crystal, space group, case, functional, remark, result
HfSb₂, P4/nmm, DFT-r2SCAN optimised crystal structure, LAK + Boltzmann transport with a constant relaxation time, the same calculation in r2SCAN missed its lab check on Hall coefficients for a constant mean free path; may not be converged; so anisotropic that a polycrystal's value can lie far from the mean, "ordinary R_H (B ∥ a, B → 0, 295 K) 0.324 ×10⁻¹⁰ m³/C; low-field ordinary Hall coefficient R_H at 295 K for B ∥ c 0.480 ×10⁻¹⁰ m³/C; direction-averaged ordinary low-field Hall coefficient R_H at 295 K (negative for electrons) 0.376 ×10⁻¹⁰ m³/C"
Zr4NiP, P4/mcc, r2SCAN structure, LAK + Boltzmann transport with a constant mean free path, the same calculation in r2SCAN missed its lab check, "ordinary R_H (B ∥ a, B → 0, 295 K) 4.02 ×10⁻¹⁰ m³/C; low-field ordinary Hall coefficient R_H at 295 K for B ∥ c -6.65 ×10⁻¹⁰ m³/C; direction-averaged ordinary low-field Hall coefficient R_H at 295 K (negative for electrons) 0.463 ×10⁻¹⁰ m³/C"
Pd₂B, Pnnm, "structure optimized with r2SCAN, axes chosen so that b > a > c", r²SCAN + Boltzmann transport with a constant mean free path, this method missed its lab check; so anisotropic that a polycrystal's value can lie far from the mean, "ordinary R_H (B ∥ a, B → 0, 295 K) 2.24 ×10⁻¹⁰ m³/C; normal Hall coefficient at 295 K (low field along b, negative for n-type conduction) -0.939 ×10⁻¹⁰ m³/C; low-field ordinary Hall coefficient R_H at 295 K for B ∥ c 1.01 ×10⁻¹⁰ m³/C; direction-averaged ordinary low-field Hall coefficient R_H at 295 K (negative for electrons) 0.769 ×10⁻¹⁰ m³/C"
AlB2-type CaGa2, P6/mmm, r2SCAN structure, HSE06 + Boltzmann transport with a constant mean free path, the same calculation in r2SCAN missed its lab check; the lattice has imaginary phonons at 295 K in one or more functionals; a component's sign depends on the scattering that is assumed, "ordinary R_H (B ∥ a, B → 0, 295 K) 0.247 ×10⁻¹⁰ m³/C; low-field ordinary Hall coefficient R_H at 295 K for B ∥ c 8.61 ×10⁻¹⁰ m³/C; direction-averaged ordinary low-field Hall coefficient R_H at 295 K (negative for electrons) 3.04 ×10⁻¹⁰ m³/C"